| Crystal | Space group | Method | Maximum spin magnetic moment on a single atom [μ_B] |
|---|---|---|---|
| VCsO3 | Pbcm | PBE+U | 0.000 |